[PET-OMat-S (machine-learned potential)] LiCdPSe4 in I-4: elastic stiffness coefficient c44 = 3.14 GPa, ν (Hill average) = 0.396, polycrystalline longitudinal sound velocity = 2.603 km/s, S-wave velocity of the polycrystalline material = 1.082 km/s, ΘD (elastic) = 119.6 K
[PET-OMat-S+D3(BJ) (machine-learned potential)] NaLiSe in P4/nmm: lowest zone-centre optic mode frequency (negative when imaginary) = 103.6 cm⁻¹